compound & symmetry & case & method & remark & mass-weighted displacement ΔQ between the charge states (0/-1) [amu^½ Å] & largest displacement of an atom between the charge states (0/-1) [Å] \\
\hline
m-HfO$_2$ & - & Au interstitial, spin-polarized, total moment 1 μB at charge state 0 and 0 μB at charge state -1 & DFT-r2SCAN & one charge is never the lowest (negative U) & 10.05 & 1.03 \\
beta-Si3N4 & P63/m & vacancy of N next to a vacancy of Si, on the N site with 3 Si neighbours at a mean 1.73 Å, net spin 1 μB at charge 0 and 0 μB at charge -1, in a metastable form at charge -1 & DFT-r2SCAN & - & 1.21 & 0.15 \\